Simulation summary

trigonal AgO<sub>3</sub>Pd<sub>2</sub> in P-3m1, #164
functional: r²SCAN
B<sub>0</sub>: 92 GPa

monoclinic Ag<sub>4</sub>La<sub>3</sub>Sn<sub>2</sub> in C2/m, #12
functional: r²SCAN
B<sub>0</sub>: 60 GPa

monoclinic potassium hexachlorotantalate(V) in C2/c, #15
functional: r2SCAN+rVV10
B<sub>0</sub>: 17 GPa

Ca2Pt2Au in Immm
functional: r²SCAN
B<sub>0</sub>: 95 GPa

cubic Ru<sub>2</sub>SbSc in Fm-3m, #225
functional: r²SCAN
B<sub>0</sub>: 198 GPa

C9H6O8Pb2 in P-1
functional: r2SCAN+rVV10
B<sub>0</sub>: 30 GPa

tetragonal Nb<sub>5</sub>S<sub>4</sub> in I4/m, #87
functional: r²SCAN
B<sub>0</sub>: 143 GPa

rhombohedral AlGa<sub>2</sub>Rh<sub>4</sub>Y in R-3m, #166
functional: r²SCAN
B<sub>0</sub>: 155 GPa

tetragonal GeMnO<sub>6</sub>Ti in P4<sub>2</sub>nm, #102
functional: r2SCAN+U
B<sub>0</sub>: 241 GPa

V2MoPd in P4/nmm
functional: r²SCAN
B<sub>0</sub>: 211 GPa

monoclinic CuFeO<sub>7</sub>V<sub>2</sub> in C2, #5
functional: r2SCAN+U
B<sub>0</sub>: 113 GPa

monoclinic As<sub>2</sub>STe<sub>3</sub>Y<sub>6</sub> in C2/m, #12
functional: r2SCAN+rVV10
B<sub>0</sub>: 77 GPa